| Formula | Space group | Theory | Bulk modulus K [GPa] |
|---|---|---|---|
| Ca3Cu2Sn2P4 | P-3m1, no. 164 | r2SCAN+rVV10 | 51 |
| BaTeO4 | P21/c, no. 14 | DFT-r2SCAN | 56 |
| Y4RhAl | F-43m, no. 216 | DFT-r2SCAN | 66 |
| SrYAgIn | F-43m | DFT-r2SCAN | 48 |